compound & method & interface spacing [Å] \\
\hline
SrF2(110)/Cr(110) interface & r2SCAN+rVV10 & 2.35 \\
Pd(111) on CaSnO3(001) (orthorhombic perovskite structure) & r2SCAN+rVV10 & 1.73 \\
baddeleyite-type ZrO2(−111)/Os(0001) interface & r2SCAN+rVV10 & 1.94 \\
Zr-terminated CaZrO3(010)/V(110) interface & r2SCAN+rVV10 & 1.43 \\
Sr-terminated SrHfO3(010)/Cu(001) interface & r2SCAN+rVV10 & 2.32 \\
Au(111) on La2SiO5(−101) (X1 oxyorthosilicate structure) & r2SCAN+rVV10 & 2.17 \\
Pb(111) on ZrSiO4(100) (zircon structure) & r2SCAN+rVV10 & 2.48 \\
In(101) on CaWO4(001) (scheelite structure) & r2SCAN+rVV10 & 2.81 \\
Si-terminated La2SiO5(010)/Mo(110) interface & r2SCAN+rVV10 & 1.91 \\
CaTiO3(001)/Mo(110) interface & r2SCAN+rVV10 & 1.44 \\
Sr-terminated SrHfO3(010)/Ta(110) interface & r2SCAN+rVV10 & 2.46 \\
Hf-terminated SrHfO3(010)/In(101) interface & r2SCAN+rVV10 & 2.58 \\
rutile-type TiO2(101)/Mo(110) interface & r2SCAN+rVV10 & 1.46 \\
SrF2(111)/CuPd(110) interface & r2SCAN+rVV10 & 2.31 \\
Cu3Au(111) on PbF2(111) (fluorite structure) & r2SCAN+rVV10 & 1.80 \\
Au(111) on TiO2(110) (rutile structure) & r2SCAN+rVV10 & 2.24 \\